formula	theory	Sommerfeld coefficient γ in r2SCAN [mJ/(mol K²)]
InNTi2 MAX phase	r2SCAN with the coupling to phonons	7.31